crystal; symmetry; system; functional; remark; formation energy per atom [eV/atom]; lab value
C5H8Cl8V2O5; P21/c, No. 14; -; rVV10; -; -0.92; -
C14H4S12; P-1, No. 2; -; r2SCAN+D3(BJ); -; 0.23; -
In2BiSe; P4/mmm; -; r2SCAN; -; -0.27; -
Y3Lu3Ta2O14; C2; -; MACE-MPA-0 (machine-learned potential); -; -3.60; -
Cu4Cd3SnBi4; P-43m; -; vdW-DF3-opt1; -; 0.09; -
Ru2CaSrO6; C2/m, No. 12; -; PBEsol; -; -1.87; -
NiZnO2; Pmmm, No. 47; -; HSE06; -; -1.44; -
AlGaCu2S4; Ama2, No. 40; -; r2SCAN; -; -0.80; -
HfBi2CaO6; R3, No. 146; -; HSE06; -; -2.31; -
CuCoRhNb; F-43m, No. 216; -; r2SCAN-L; -; -0.16; -
ordered Sn0.75Ge0.25; I-42d, No. 122; -; r2SCAN+rVV10; doubtful: it includes the strain energy of another functional's geometry; 0.15; -
CoIrZr; Imma, No. 74; -; PBEsol; -; -0.61; -
La4Ir3Ge; Pmm2; -; MACE-MPA-0 (machine-learned potential); -; -0.75; -
AlCuRu2; P4/mmm, No. 123; -; rSCAN; doubtful: it includes the strain energy of another functional's geometry; -0.14; -
Hg2PdK2Cl8; C2/m, No. 12; -; r2SCAN; -; -1.25; -
Cd2Hg8Se3STe6; Pm; -; PET-OMAD-S (machine-learned potential); -; -0.19; -
Ti4TaS6Se4; P3m1, No. 156; -; rev-vdW-DF2; -; -1.28; -
RhV3Ti2; R-3m, No. 166; -; SevenNet-0 (machine-learned potential); -; -0.26; -
Hf3Fe2Si4; C2/m, No. 12; -; PBEsol; -; -0.79; -
WBaO4; I41/amd, No. 141; -; WC; -; -2.66; WBaO4 (tetragonal, I41/a): formation enthalpy = -1634 kJ/mol
ZnBiPTe; R-3m, No. 166; -; SCAN+rVV10; doubtful: it includes the strain energy of another functional's geometry; -0.07; -
AlAgSr2; P21/m, No. 11; -; HSE06; -; -0.21; -
AuGeBi; P3m1, No. 156; -; r2SCAN; doubtful: it includes the strain energy of another functional's geometry; 0.15; -
Zn5Cd2Te7; R3m, No. 160; -; MACE-MPA-0 (machine-learned potential); -; -0.48; -
SnSrS2; Amm2, No. 38; -; RPA@r2SCAN; doubtful: it includes the strain energy of another functional's geometry; -1.52; -
SnRbTe2; I4/mcm, No. 140; -; PBEsol; -; -0.54; -
Li2SOH2; P1, No. 1; P1 atomic arrangement with 58% mixed pairs; r2SCAN; -; -1.23; -
AlGeSb; P-3m1, No. 164; -; r2SCAN; -; -0.02; -
ZnCo3; R-3m, No. 166; -; LDA; -; 0.03; -
YSiTe3; P-31m, No. 162; -; r2SCAN+rVV10; doubtful: it includes the strain energy of another functional's geometry; -0.91; -
Mg5SSeTe3; R3m, No. 160; -; PET-MAD-S 1.6 (machine-learned potential); -; -1.23; -
Zr4GeC2Se; P-6m2; -; RPA@r2SCAN; -; -1.13; -